Mg2GeSe4 [Fd-3m], at 4.5 gigapascals
functional: BLYP
remark: without LO-TO splitting
highest-frequency Γ mode without LO–TO splitting: 304 cm⁻¹

Ga2Al4InP7 [Cm]
functional: r2SCAN
enthalpy of formation: -0.6 eV atom⁻¹

GeSi3 [P2/m], biaxially strained by -1.5% in the (010) plane
functional: LDA
cell volume per atom: 20 A^3/atom

WRh4 [I4/m]
functional: WC
enthalpy of formation: -0.2 eV atom⁻¹

Cu2Al2S2TeSe [P1]
functional: r2SCAN
calculated band gap Eg: 1.6 eV

AgCdAsS4 [I-4]
functional: MACE-MPA-0 (machine-learned potential)
enthalpy of formation: -0.2 eV atom⁻¹

BiNbO4 [Cmc21]
functional: r2SCAN
enthalpy of formation: -2.3 eV atom⁻¹

InAs [Cmc21]
functional: PBEsol
maximum phonon frequency at Γ (simulation cell): 212.3 cm⁻¹